Task: estimate the r²SCAN result for a Zn atom (neighbours O at 1.95, 1.99, 1.99 and 2.22 Å; nearest metal Ga at 3.03 Å; 2.03 Å from the defect) at an O vacancy (charge +1; the missing O was bonded to 1 In, 1 Ga and 2 Zn; nearest metals Ga at 1.9 Å, Zn at 2.0 Å, In at 2.5 Å, Zn at 2.6 Å and Zn at 3.3 Å) in amorphous InGaZnO4 (remark: a learned potential made the glass; it may ionize in a larger cell; this form is never the stable one in HSE06).
Answer: s-channel spin population in the atom's projector augmented-wave sphere 0.015 electrons, atomic p spin population (PAW sphere) 0.014 electrons and d spin density integrated over the atom's PAW sphere 0.008 electrons